First-principles data

ZrGa2-type TiAl₂(010), 6.1 Å film by LDA (VWN) → density of states within about 0.2 eV of the Fermi level 0.449 states/eV per atom
Ru [Fm-3m], (111) surface, 11.0 Å film by GGA-PBEsol → density of states within about 0.2 eV of the Fermi level 1.277 states/eV per atom